First-principles data

Calculations on the Fe-Ni-Al-Ga compound Fe<sub>6</sub>Ni<sub>8</sub>AlGa [Cmmm] with DFT-HSE06 (remark: doubtful: it includes the strain energy of another functional's geometry) yield a formation enthalpy of -0.22 eV per atom.

Calculations on a substitutional manganese impurity at the palladium site (MnPd) (site 2 of 4) in palladium nickel telluride Pd<sub>9</sub>Ni<sub>2</sub>Te [P4/mmm] (1 in 18) with SOGGA11 yield a near-Fermi-level density of states (DOS, window half-width ≈ 0.4 eV) of 1.294 states/eV per atom, a degree of spin polarisation around E<sub>F</sub> of -21.53 %, a total magnetic moment per cell of 8.654 μB and a largest atomic spin magnetic moment of 3.773 μB.

Calculations on a neutral aluminum monovacancy (VAl) (4-fold site) in yttrium platinum aluminum germanide Y<sub>2</sub>Pt<sub>4</sub>Al<sub>3</sub>Ge [P-4m2] (30-atom cell) with DFT-PBEsol yield a near-Fermi-level density of states (DOS, window half-width ≈ 0.4 eV) of 0.505 states/eV per atom.

With DFT-HSE06, we obtain for InAlGa2As2Sb2 [Cm] a formation enthalpy of -0.32 eV per atom.